Calculated properties

At the transition-state theory on HSE06-D3(BJ)//r²SCAN+rVV10 level, the reaction O-H* + Mo(C6H6)2 → O-Mo(C6H6)(C6H6·H)* at a full inhibitor layer of bis(dimethylamino)dimethylsilane (bound by SiMe2(NMe2)2 + H* → SiC4H12N* + C2H7N; 2.1 per nm²), less one molecule per cell, on amorphous SiO$_2$ with 4.1×10¹⁴ OH/cm² (lateral cell area 1.45 nm², under 10 Pa of gas) (remark: not checked against measurements; a spectator ligand has slipped on or left its metal; a structure isn't fully relaxed; one patch of a glass that a learned potential made; the product can fall back, so it assumes a further step that takes 1 s; the reference layer relaxed to a lower form; the slab has a lower form; with estimated vibrations) shows a log10 of the net rate per site in s⁻¹, ignoring competing reactions (150 °C) of -16.4, a log10 of the net rate per site in s⁻¹, ignoring competing reactions (250 °C) of -13.4 and a log10 of the net rate per site in s⁻¹, ignoring competing reactions (350 °C) of -12.5.
At the transition-state theory on r²SCAN+rVV10 level, the reaction Mo(NtBu)2(NMe2)2 → Mo(NtBu)2(NMe2)* + NMe2* (Mo(NtBu)2(NMe2)2 = bis(tert-butylimido)bis(dimethylamido)molybdenum) at a full inhibitor layer of bis(dimethylamino)dimethylsilane (bound by SiMe2(NMe2)2 → SiC4H12N* + C2H6N*; 1.3 per nm²), less one molecule per cell, on bare W(110) (1.48 nm² cell, gas at 10 Pa) (remark: not checked against measurements; an unconfirmed saddle; the inhibitors move aside, over an unknown barrier; with estimated vibrations) shows a log10 of the net rate per site in s⁻¹, ignoring competing reactions (150 °C) of 4.2, a log10 of the net rate per site in s⁻¹, ignoring competing reactions (250 °C) of 4.1 and a log10 of the net rate per site in s⁻¹, ignoring competing reactions (350 °C) of 4.1.
At the transition-state theory on r²SCAN+rVV10 level, the reaction Hf(NMe2)4 → Hf(NMe2)3* + NMe2* (Hf(NMe2)4 = tetrakis(dimethylamido)hafnium) at a full inhibitor layer of acetylacetone (enol) (bound by Hacac → C5H7O2* + ½ H2; 3.3 per nm²), less one molecule per cell, on clean Mo(110) (lateral cell area 1.54 nm², under 10 Pa of gas) (remark: not checked against measurements; an unconfirmed saddle; the product can fall back, so it assumes a further step that takes 1 s; with estimated vibrations) shows a log10 of the net rate per site in s⁻¹, ignoring competing reactions (150 °C) of -10.4, a log10 of the net rate per site in s⁻¹, ignoring competing reactions (250 °C) of -10.4 and a log10 of the net rate per site in s⁻¹, ignoring competing reactions (350 °C) of -11.7.
According to transition-state theory on ωB97M-V//r²SCAN+rVV10, the reaction O-H* + HfCp2Me2 → O-Hf(C5H5)2Me* + CH4 (HfCp2Me2 = bis(cyclopentadienyl)dimethylhafnium) at a full inhibitor layer of trimethoxy(propyl)silane (bound by Si(nPr)(OMe)3 + H* → SiC5H13O2* + CH4O; 2.5 per nm²), less one molecule per cell, on amorphous HfO$_2$ with 6.7×10¹⁴ OH/cm² (lateral cell area 1.19 nm², under 10 Pa of gas) (remark: not checked against measurements; one patch of a glass that a learned potential made; with estimated vibrations) has a log10 of the net rate per site in s⁻¹, ignoring competing reactions (150 °C) of -6.6, a log10 of the net rate per site in s⁻¹, ignoring competing reactions (250 °C) of -5.7 and a log10 of the net rate per site in s⁻¹, ignoring competing reactions (350 °C) of -5.2.
At the transition-state theory on r²SCAN+rVV10 level, the reaction O-H* + MoO2Cl2 → O-MoO2Cl* + HCl at a full inhibitor layer of pyrrole (bound by pyrrole + OH* → C4H4N* + H2O; 2.7 per nm²), less one molecule per cell, on amorphous Al$_2$O$_3$ with 7.2×10¹⁴ OH/cm² (lateral cell area 1.11 nm², under 10 Pa of gas) (remark: not checked against measurements; no saddle was found; one patch of a glass that a learned potential made; the products lie above the transition state; the slab has a lower form; with estimated vibrations) shows a log10 of the net rate per site in s⁻¹, ignoring competing reactions (250 °C) of 3.6, a log10 of the net rate per site in s⁻¹, ignoring competing reactions (400 °C) of 3.2 and a log10 of the net rate per site in s⁻¹, ignoring competing reactions (550 °C) of 2.9.
According to transition-state theory on optB88-vdW//r²SCAN+rVV10, the reaction [C6H5N]H* + Hf(NMe2)4 → [C6H5N]Hf(NMe2)3* + HNMe2 (Hf(NMe2)4 = tetrakis(dimethylamido)hafnium) at a full inhibitor layer of aniline (bound by aniline → C6H6N* + ½ H2; 4.5 per nm²), less one molecule per cell, on clean TiN (100) facet (lateral cell area 1.78 nm², under 10 Pa of gas) (remark: not checked against measurements; from a constrained structure, not a true saddle; with estimated vibrations) has a log10 of the net rate per site in s⁻¹, ignoring competing reactions (150 °C) of -15.4, a log10 of the net rate per site in s⁻¹, ignoring competing reactions (250 °C) of -12.9 and a log10 of the net rate per site in s⁻¹, ignoring competing reactions (350 °C) of -11.6.
At the transition-state theory on rev-vdW-DF2//r²SCAN+rVV10 level, the reaction C6H4N3* + H* → benzotriazole at a full inhibitor layer of benzotriazole (bound by benzotriazole + NH2* → C6H4N3* + NH3; 3.4 per nm²) on amorphous Si$_3$N$_4$ with surface densities of 4.3 NH$_2$ and 4.3 NH per nm² (in-plane cell area 1.16 nm²) (remark: r2SCAN+rVV10 missed its lab check on layers' densities and losses; its edge-sharing tetrahedra may be unusually reactive; one patch of a glass that a learned potential made; the loss may only thin the layer; the products lie above the transition state; the saddle may be that of another motion; the slab has a lower form) shows a log10 of the net rate per site in s⁻¹, ignoring competing reactions (150 °C) of -24.3, a log10 of the net rate per site in s⁻¹, ignoring competing reactions (250 °C) of -16.5, a log10 of the net rate per site in s⁻¹, ignoring competing reactions (350 °C) of -11.4 and a log10 of the net rate per site in s⁻¹, ignoring competing reactions (450 °C) of -7.8.
At the transition-state theory on rev-vdW-DF2//r²SCAN+rVV10 level, the reaction [C6H5N]H* + RuO4 → [C6H5N]ORuO2(OH)* at a full inhibitor layer of aniline (bound by aniline → C6H6N* + ½ H2; 5.4 per nm²), less one molecule per cell, on bare Cu(111) (1.48 nm² cell, gas at 10 Pa) (remark: not checked against measurements; the adsorbed precursor is ionized, so this holds only at about one per cell; with estimated vibrations) shows a log10 of the net rate per site in s⁻¹, ignoring competing reactions (150 °C) of -3.6, a log10 of the net rate per site in s⁻¹, ignoring competing reactions (250 °C) of -2.7 and a log10 of the net rate per site in s⁻¹, ignoring competing reactions (350 °C) of -2.2.
According to transition-state theory on rev-vdW-DF2//r²SCAN+rVV10, the reaction acetone → C3H5O* + H* (by C-H scission) on bare Ru(0001) (1.01 nm² cell, gas at 10 Pa) (remark: this method missed its lab check on sticking probabilities; assumes that the H is carried off) has a log10 of the net rate per site in s⁻¹, ignoring competing reactions (150 °C) of 4.5, a log10 of the net rate per site in s⁻¹, ignoring competing reactions (250 °C) of 4.5, a log10 of the net rate per site in s⁻¹, ignoring competing reactions (350 °C) of 4.2 and a log10 of the net rate per site in s⁻¹, ignoring competing reactions (450 °C) of 3.8.